DFT results

compound & symmetry & method & remark & energy of mixing from KS and KO in the P-62m structure [meV/atom] \\
\hline
K6SO5 & P31m & SevenNet-l3i5 (machine-learned potential) & doubtful: the cell and its end members may not have kept one structure & -12.10 \\